## rhombohedral LaAlO3 in R-3c, interstitial Mo
DD-RSH-CAM results
minimum Mo–O interatomic distance in charge state +2: 2.02 Å
minimum Mo–O interatomic distance in charge state +1: 2.05 Å
minimum Mo–O interatomic distance in charge state 0: 2.13 Å
minimum Mo–O interatomic distance in charge state -1: 2.14 Å
minimum Mo–O interatomic distance in charge state -2: 2.21 Å